{"formula": "TaTiCo₄Al₄", "sg": "Cmmm, orthorhombic", "xc": "GGA-PBEsol", "ΔE_mix vs. I4/mmm TiCo₂Al₂ and I4/mmm TaCo₂Al₂ [meV atom⁻¹]": -6.993, "VRH Poisson's ratio": 0.294, "longitudinal wave velocity of the polycrystalline aggregate [km/s]": 6.123, "transverse acoustic velocity vT in polycrystalline form [km/s]": 3.307, "θD^el [K]": 466.3}